Crystal & System & Theory & Remark & Result \\
\hline
wurtzite AlN with In on 16.7% of the cation sites & (0001) film at 0% biaxial strain, one quasi-random Al40In8N48 cell, uniform polarization reversal through the layered hexagonal structure & r2SCAN meta-GGA & not checked against measurements & ferroelectric switching barrier 509.8 meV per formula unit; total energy change on polarization reversal with the dopant configuration frozen 0.3 meV per formula unit; P$_{s}$ along c (ΔP/2) 130.1 μC cm⁻² \\
polar orthorhombic (Pca21) ZrO$_{2}$ with Sb on 18.8% of the cation sites and compensating vacancies on 4.69% of the O sites & zero stress, one Zr$_{26}$Sb$_{6}$O$_{61}$ SQS supercell, best unconstrained minimum-energy path found for switching 32 f.u. & r2SCAN+rVV10 & not checked against measurements & ferroelectric switching barrier 69.9 meV per formula unit \\
wurtzite Al0.75Sc0.25N with B on 2.08% of the cation sites & stress-free, one quasi-random Al35Sc12BN48 cell, uniform polarization reversal through the layered hexagonal structure & r2SCAN meta-GGA & not checked against measurements & ferroelectric switching barrier 128.6 meV per formula unit; total energy change on polarization reversal with the dopant configuration frozen 1.1 meV per formula unit \\
Si-doped Pca21 HfO$_{2}$, 6.25% of cation sites, with (010)-layered dopants occupying adjacent cation planes in sequence & Hf$_{30}$Si$_{2}$O$_{64}$ cell at zero stress, coherent polarization reversal via the tetragonal structure & DFT (PBEsol) & not checked against measurements & ferroelectric switching barrier 6.4 meV per formula unit; total energy change on polarization reversal with the dopant configuration frozen 0.6 meV per formula unit; P$_{s}$ along c (ΔP/2) 43.1 μC cm⁻² \\
ZrO$_{2}$ in the polar orthorhombic Pca2_1 structure with Y replacing 6.25% of the cations and O vacancies on 1.56% (compensating) and 1.56% (uncompensated) of the O sites & fully relaxed, one Zr$_{30}$Y$_{2}$O$_{62}$ SQS, uniform switching through the tetragonal P4_2/nmc structure & r2SCAN meta-GGA & not checked against measurements & ferroelectric switching barrier 36.9 meV per formula unit; total energy change on polarization reversal with the dopant configuration frozen 21.5 meV per formula unit; P$_{s}$ along c (ΔP/2) 46.3 μC cm⁻² \\
polar orthorhombic (Pca21) Hf0.5Zr0.5O2 with Sn on 6.25% of the cation sites and uncompensated vacancies on 1.56% of the O sites & stress-free, one quasi-random Hf15Zr15Sn2O63 cell, uniform polarization reversal with oxygen crossing the cation planes, through Pbcm & r2SCAN+rVV10 & not checked against measurements & ferroelectric switching barrier 139.7 meV per formula unit; total energy change on polarization reversal with the dopant configuration frozen 2.0 meV per formula unit; P$_{s}$ along c (ΔP/2) 67.6 μC cm⁻² \\
Pca2₁ Hf$_{0.5}$Zr$_{0.5}$O$_{2}$ with 6.25% Ce on the cation sites & (111) film with ε$_{xx}$ = ε$_{yy}$ = +2% in the film plane, one Hf$_{15}$Zr$_{15}$Ce$_{2}$O$_{64}$ SQS supercell, homogeneous reversal, former spacer layers carrying the polarization afterwards and former polar layers acting as spacers & r2SCAN+rVV10 & not checked against measurements; another path to the same state is lower & ferroelectric switching barrier 66.7 meV per formula unit \\
polar orthorhombic (Pca21) HfO$_{2}$ with Al on 6.25% of the cation sites and compensating vacancies on 1.56% of the O sites & (001) film, 0% biaxial strain, Hf$_{30}$Al$_{2}$O$_{63}$ SQS cell, homogeneous polarization switching via Pbcm with O crossing the cation planes & r2SCAN+rVV10 & not checked against measurements & ferroelectric switching barrier 159.1 meV per formula unit; total energy change on polarization reversal with the dopant configuration frozen 13.9 meV per formula unit; P$_{s}$ along c (ΔP/2) 72.4 μC cm⁻² \\
Ga-substituted wurtzite AlN (50% cation-site substitution) & σ = 0, Al$_{24}$Ga$_{24}$N$_{48}$ SQS (one configuration), homogeneous P reversal, wurtzite → h-BN-like → inverted wurtzite & DFT (PBEsol) & not checked against measurements & ferroelectric switching barrier 364.3 meV per formula unit; total energy change on polarization reversal with the dopant configuration frozen 0.0 meV per formula unit \\
Pca2₁ ZrO$_{2}$ with 6.25% Te on the cation sites & zero stress, one Zr$_{30}$Te$_{2}$O$_{64}$ SQS supercell, coherent switching, oxygen moving across the cation planes, Pbcm pathway & DFT-LDA & not checked against measurements & ferroelectric switching barrier 145.3 meV per formula unit; total energy change on polarization reversal with the dopant configuration frozen 0.0 meV per formula unit; P$_{s}$ along c (ΔP/2) 69.4 μC cm⁻² \\
wurtzite Al$_{0.83}$Sc$_{0.17}$N with charge-compensating vacancies on 4.17% of cation sites and 4.17% of N sites & zero stress, one Al$_{38}$Sc$_{8}$N$_{46}$ SQS supercell, best unconstrained minimum-energy path found for switching 48 f.u. & r2SCAN meta-GGA & not checked against measurements & ferroelectric switching barrier 47.2 meV per formula unit \\
AlN (wurtzite, P6_3mc) & film orientation (0001), biaxial strain +1%, switching path: uniform, via layered hexagonal & r2SCAN meta-GGA & not checked against measurements & ferroelectric switching barrier 363.1 meV per formula unit \\
polar orthorhombic (Pca21) ZrO$_{2}$ with Fe on 18.8% of the cation sites and compensating vacancies on 4.69% of the O sites & fully relaxed, one Zr$_{26}$Fe$_{6}$O$_{61}$ SQS, uniform switching through the tetragonal P4_2/nmc structure & r2SCAN meta-GGA & not checked against measurements; includes an atom's hop to another site; probably an upper bound; an electronic state is unsure & ferroelectric switching barrier 15.9 meV per formula unit \\
wurtzite Al0.75Sc0.25N with Gd on 8.33% of the cation sites & stress-free, one quasi-random Al32Sc12Gd4N48 cell, lowest unconstrained path found for polarization reversal in 48 formula units & DFT (PBEsol) & not checked against measurements & ferroelectric switching barrier 61.1 meV per formula unit \\
wurtzite Al0.83Sc0.17N with In on 8.33% of the cation sites & stress-free, one quasi-random Al36Sc8In4N48 cell, uniform polarization reversal through the layered hexagonal structure & DFT (PBEsol) & not checked against measurements & ferroelectric switching barrier 149.7 meV per formula unit; total energy change on polarization reversal with the dopant configuration frozen 2.2 meV per formula unit; P$_{s}$ along c (ΔP/2) 121.5 μC cm⁻² \\
Nb,N-codoped polar orthorhombic Hf$_{0.5}$Zr$_{0.5}$O$_{2}$ (Pca2₁) with Nb on 12.5% of cation sites and N on 6.25% of anion sites & fully relaxed, one Hf$_{14}$Zr$_{14}$Nb$_{4}$O$_{60}$N$_{4}$ SQS, uniform switching through the tetragonal P4_2/nmc structure & DFT-LDA & not checked against measurements; the tetragonal structure is distorted & ferroelectric switching barrier 60.3 meV per formula unit; total energy change on polarization reversal with the dopant configuration frozen -2.4 meV per formula unit; P$_{s}$ along c (ΔP/2) 57.6 μC cm⁻² \\